SmScRu₂Si₂ (P4/nmm) was studied in r2SCAN, where its bulk modulus equals 103 GPa.